Calculated properties

Compound & Case & Method & Remark & Log10 of the forward rate constant in s⁻¹ (200 °C) & Log10 of the forward rate constant in s⁻¹ (300 °C) & Log10 of the forward rate constant in s⁻¹ (400 °C) \\
\hline
reaction Ir(cod)(Cp)* → Ir(Cp)* + cod* on Ir(211) precovered with 7.7 NH per nm² & 1.82 nm² cell, cod: 1,5-cyclooctadiene & harmonic transition-state theory on optB88-vdW//rev-vdW-DF2 & the same calculation in rev-vdW-DF2 missed its lab check on clean surfaces' barriers; an adsorbate's ring lies on the surface, and has nearly left its metal; DFT didn't follow the whole path; may be too fast, as any rise to the separated fragments isn't counted & -6.1 & -2.2 & 0.4 \\